{"compound": "V_O–2F complex near the interface of a-SiO2 on a-InGaZnO4", "system": "1.2 Å into the amorphous InGaZnO4 from interface 2", "method": "DFT-r2SCAN", "remark": "one site in one model; includes a wider rearrangement of the stack; a lower structure may be missing; not checked against measurements", "E_bind (>0 if bound) with respect to 2 separate F_i at 5.1 Å inside a-InGaZnO4, EF at the a-InGaZnO4 valence-band maximum [eV]": 2.98}